DFT results

Crystal & Space group & System & Theory & Remark & Highest spin moment of any atom [μ_B] \\
\hline
RuTiO4 & Cmmm & - & HSEsol & - & 1.209 \\
tetragonal LaOCl & P4/nmm & S substituting for Cl, 1 in 16 & r²SCAN & doubtful & 0.673 \\
CuZn2As2O8 & P-1 & - & r2SCAN+D3(BJ) & - & 0.688 \\
Y3SiF5 & P-62m & neutral Y vacancy defect, 27-atom cell & GGA-PBEsol & - & 0.086 \\
half-Heusler BiPdCe(110) surface & - & 12.1 Å film & GGA-PBE & - & 1.001 \\
VCrBr6 & - & sheet & GGA-PBEsol & - & 2.922 \\
FePS3 & C2/m & sheet, 2 layers & rev-vdW-DF2 & - & 3.122 \\
BiFe2AlO6 & R3 & - & AM05 & - & 3.678 \\